First-principles data

crystal  case  theory  remark  thermodynamic charge transition level ε(0/-1) referenced to the Si0.75Ge0.25 valence band maximum [eV]
Cl added to a regular Si-Si bond near the interface of SiO2 on Si-strained Si0.75Ge0.25(001)  1.6 Å into the Si0.75Ge0.25 from interface 1  TASK  one site in one model; the passivant doesn't stay bonded at the defect; the defect moves or rebonds away from this site; its depth differs with its charge; the same calculation in HSE06 missed its lab check  0.39